Simulation summary

| crystal | case | functional | remark | result |
|---|---|---|---|---|
| bare Ir(111) | C atom (in C2H5Ga; bonded to 3 H and C) of reacted GaEt3 (split into C2H5Ga (on Ir) and 2 × C2H5 (on Ir)), coverage 0.98 per nm² | PBEsol ΔSCF on r²SCAN+rVV10 geometries | its lab check passed, but had no case like this; other products may be lower; a charge-transfer final state, so the main line may lie higher | core-level C 1s binding energy (from the Fermi level, calibrated to one measured line) 284.47 eV |
| reaction Ru(chd)(CO)3(g) + Al(CH3)3(g) → RuAl(s) + C6H6(g) + 1/4 C2H4(g) + 3 CO(g) + 5/2 CH4(g) | chd: 1,3-cyclohexadiene | ωB97M(2) with measured sublimation enthalpies and rev-vdW-DF2's formation energy of the solid | the same calculation in ωB97M-V missed its lab check | reaction enthalpy at 298 K -0.43 eV |